DFT results

With DFT-PBE, we obtain for the (0 1 0) O₄SiSn surface (Cmmm, orthorhombic) (12.9 Å film) (remark: doubtful: it includes the strain energy of another functional's geometry) an E_surf of 1.02 J m-2.

With DFT-PBE, we obtain for the (1 0 0) GeMoSi surface (Pmn2₁, orthorhombic) (3.4 Å film) a DOS within ~0.2 eV of E_F of 0.587 states/eV per atom.